DFT results

neutral S atom interacting with a neutral Tc atom in vacuum, collision: head-on, energy: CM frame, electronic state: lowest found | scalar-relativistic ωB97M-V (remark: not checked against measurements) | distance of closest approach (at 1 eV) 1.639 Å | distance of closest approach (at 3 eV) 1.577 Å | distance of closest approach (at 10 eV) 1.442 Å | distance of closest approach (at 30 eV) 1.256 Å | distance of closest approach (at 100 eV) 1.010 Å | distance of closest approach (at 300 eV) 0.784 Å
non-polar orthorhombic (Pbcn) HfO2 with Ga on 12.5% of the cation sites and Ta on 12.5% of the cation sites, stress-free, one quasi-random Hf24Ga4Ta4O64 cell | HSE06 on r2SCAN+rVV10 geometries (remark: not checked against measurements) | calculated band gap (counting any defect levels) 5.3 eV
cubic Mo3Al (space group Pm-3n, cubic), F interstitial defect (F_i) | PBEsol + defect scattering theory (remark: not checked against measurements) | residual resistivity in the dilute limit 24.2 μΩ cm per at.%
reaction SiCl* + H* → HCl* + Si* on Co/Si-terminated CoSi(100) | optB88-vdW//rev-vdW-DF2 (remark: the same calculation in rev-vdW-DF2 missed its lab check) | activation barrier from the separately adsorbed reactants 1.07 eV
amorphous HfO2 with 6.7 OH per nm², reaction O-H* + MoO2Cl2 → O-MoO2Cl* + HCl at a full inhibitor layer of butanethiol (bound by BuSH + OH* → C4H9S* + H2O; 3.3 per nm²), 1.19 nm² cell | rev-vdW-DF2//r2SCAN+rVV10 (remark: not checked against measurements; one patch of a glass that a learned potential made; the top may be a constrained point on the way into the layer) | transition-state energy (relative to the separated reactants) -0.13 eV | shift of the transition-state energy by the inhibitor (inhibited less uninhibited surface, each at its best site) 0.67 eV
gaseous ScHCl2⁺, doublet, rearranged, cation of: dichlorohydridoscandium | ωB97X-D3(BJ) | Hirshfeld charge on the Sc atom 0.85 e | Hirshfeld charge on the H atom 0.20 e | least positive Hirshfeld charge on one Cl atom -0.19 e | most positive Hirshfeld charge on one Cl atom 0.14 e | Hirshfeld spin population on the Sc atom 0.98 | Hirshfeld spin population on the H atom 0.00
F-43m GaAs containing 6.9×10²⁰ cm⁻³ of Si_As defects (3.12% of As sites), regularly spaced neutral dopants, constrained to the pristine r2SCAN cell, no SO coupling | HSE06 on r2SCAN geometries (remark: this method missed its lab check) | calculated change in the band gap on doping (between the host-like band edges) -0.035 eV
cubic Si (space group Fd-3m, cubic), under uniaxial tension along [110], all other stress components relaxed | r2SCAN (remark: this method missed its lab check) | ideal tensile strength (first peak of the true stress) 21.1 GPa | ratio of the ideal strength to the Young's modulus 0.121
reaction 1/2 [Al(N(CH3)2)3]2(g) + CoCp(CO)2(g) + H2(g) → CoAl(s) + CH3CHCH2(g) + 3 CH3NCH2(g) + C2H4(g) + 2 CO(g) | ωB97M-V with measured sublimation enthalpies and rev-vdW-DF2's formation energy of the solid (remark: this method missed its lab check) | reaction enthalpy at 298 K 3.28 eV
monoclinic HfZrO4 (space group Pc, monoclinic), C-vacancy pair (CO–VO), polar orthorhombic phase, Hf and Zr in alternate (001) planes, charge +3, spin 1/2, on the O site with 1 Hf and 2 Zr at a mean 2.11 Å and the O site with 2 Hf and 1 Zr at a mean 2.11 Å, about C1 symmetry | HSE06 | net spin on all the C atoms 0.66 electrons | net spin on all the Hf atoms 0.07 electrons | net spin on all the O atoms 0.21 electrons | net spin on all the Zr atoms 0.06 electrons
3C-SiC (space group F-43m), Zr on C's site, charge +2, Zr relaxed off the site, like an interstitial beside a vacancy, no free-carrier scattering | HSE06 (partly with r2SCAN force constants) + T-matrix and Boltzmann transport (remark: the same calculation in r2SCAN missed its lab check on dopants that give free carriers; the defect's scattering is probably a little low; may not be converged in the phonon mesh; rough, as it's largely extrapolated to long waves; from a small supercell, whose images affect the defect strongly) | lattice thermal conductivity at 300 K (1e21 defects/cm³) 54.9 W/(m K)
wurtzite CdSe, Hf on the Cd site (HfCd) | HSE06 | distance from the Hf atom to its nearest neighbour, Se (charge +2) 2.54 Å | displacement of the Hf atom from the lattice site (charge +2) 0.03 Å